{"formula": "rhombohedral NaFePb2O6", "sg": "R3, no. 146", "xc": "r²SCAN+rVV10", "net magnetic moment [μB per atom]": 0.30}